DFT results

[DFT-PBEsol] WSiC2 (space group P3m1), neutral Si-on-W antisite (site 2 of 2), under -0.5% of biaxial strain in the (0001) plane (on the ordered crystal's own axes), 32-atom cell, from the pure elements: defect formation energy = -0.50 eV
[DFT-PBEsol] Hf3TiC4 (space group C2/m), neutral Hf vacancy (site 1 of 2), 32-atom cell, from the pure elements: defect formation energy = 9.59 eV
[DFT-r2SCAN] La4Se3O4 (space group Amm2), neutral La vacancy (site 2 of 3), 33-atom cell, from the pure elements (remark: doubtful: it includes the strain energy of another functional's geometry): defect formation energy = 10.74 eV
[DFT-r2SCAN] CaHfNi2C2 (space group P-4m2), neutral Ca vacancy, 24-atom cell, from the pure elements: defect formation energy = 4.06 eV
[DFT-r2SCAN] body-centered tetragonal zinc oxide, neutral Li interstitial, 32-atom supercell at +3% equibiaxial strain parallel to (001), O-rich growth conditions: defect formation energy = -0.52 eV
[DFT-PBE] ordered Sn₀.₁₂₅Si₀.₃₇₅Ge₀.₅ (space group P1), neutral Li interstitial, 32-atom supercell, referenced to the pure elements (remark: doubtful): defect formation energy = 0.05 eV
[DFT-PBE] ordered Sb₂S₁.₅Te₁.₅, neutral Sb-site vacancy (next to 4 S and 2 Te) in a sheet, 20-atom supercell, referenced to the pure elements: defect formation energy = 1.69 eV
[rSCAN] Pd₂AgSn₂ (space group P3m1), neutral antisite Sn on the Pd sublattice (next to 3 Ag, 3 Pd and 5 Sn), 30-atom supercell, referenced to the pure elements (remark: doubtful: it includes the strain energy of another functional's geometry): defect formation energy = 2.85 eV
[SevenNet-0 (machine-learned potential)] rock-salt lithium bromide, neutral Li-site vacancy, 54-atom supercell, Li-rich conditions: defect formation energy = 2.48 eV
[optB88-vdW] TiTaNb₂N₄ (space group P3m1), neutral N-site vacancy (next to 3 Nb and 3 Ta), 32-atom supercell, referenced to the pure elements (remark: doubtful: it includes the strain energy of another functional's geometry): defect formation energy = 4.70 eV
[DFT-PBE] In₆AlAs₇ (space group P1), neutral As-site vacancy (site 2 of 7), 28-atom supercell, referenced to the pure elements (remark: doubtful: it includes the strain energy of another functional's geometry): defect formation energy = 1.96 eV
[MACE-MPA-0 (machine-learned potential)] chalcopyrite copper indium diselenide, neutral In-site vacancy, 32-atom supercell, referenced to the pure elements: defect formation energy = 2.03 eV
[DFT-r2SCAN] ordered Hf₀.₇₅Zr₀.₂₅O₂ (space group P-4m2), neutral antisite Zr on the Hf sublattice (site 2 of 2), 48-atom supercell, referenced to the pure elements (remark: doubtful): defect formation energy = 0.10 eV
[MACE-MPA-0 (machine-learned potential)] InAlPAs (space group Pm), neutral Al interstitial, 24-atom cell, from the pure elements: defect formation energy = 2.13 eV
[DFT-r2SCAN] platinum, neutral N interstitial, 27-atom supercell, referenced to the pure elements (remark: doubtful: it includes the strain energy of another functional's geometry): defect formation energy = 1.99 eV
[PBE+D3(BJ)] 1T-platinum diselenide (space group P-3m1), neutral native Pt interstitial, 27-atom supercell at -1.5% equibiaxial strain parallel to (0001), Pt-rich growth conditions: defect formation energy = 2.30 eV
[SevenNet-0 (machine-learned potential)] ordered CoNiSi₃.₅Ge₀.₅ (space group Fmm2), neutral Si-site vacancy (site 3 of 5), 24-atom supercell, referenced to the pure elements: defect formation energy = 0.92 eV
[PET-OMat-S+D3(BJ) (machine-learned potential)] ordered Ga₀.₅Al₀.₅N (space group Pmc2₁), neutral H interstitial, 32-atom supercell, referenced to the pure elements: defect formation energy = 2.70 eV
[MACE-MPA-0 (machine-learned potential)] ordered Ge₀.₂Si₀.₈ (space group C2), neutral O interstitial, 30-atom supercell, Ge-rich conditions: defect formation energy = -2.57 eV
[DFT (LDA)] AlAs (space group I-4m2), neutral As vacancy, under -1% of biaxial strain in the (001) plane, 32-atom cell, Al-rich (remark: doubtful: it includes the strain energy of another functional's geometry): defect formation energy = 3.08 eV
[MACE-MPA-0 (machine-learned potential)] stannite copper cadmium germanium selenide (space group I-42m), neutral Ge-site vacancy, 32-atom supercell, referenced to the pure elements: defect formation energy = 2.26 eV
[DFT-PBE] GaB₃As₃Sb (space group Pmm2), neutral antisite B on the As sublattice (site 2 of 3), 32-atom supercell, referenced to the pure elements (remark: doubtful: it includes the strain energy of another functional's geometry): defect formation energy = 0.48 eV
[DFT-PBEsol] GaAl3P4 (space group P1), neutral P vacancy (site 2 of 4), 32-atom cell, from the pure elements (remark: doubtful: it relaxed to a cell whose proportions differ from the given one's by over 8%): defect formation energy = 3.97 eV
[SevenNet-0+D3(BJ) (machine-learned potential)] ordered Mg₀.₅Zn₀.₅O (space group P3m1), neutral O-site vacancy (site 5 of 6), 48-atom supercell, referenced to the pure elements: defect formation energy = 6.14 eV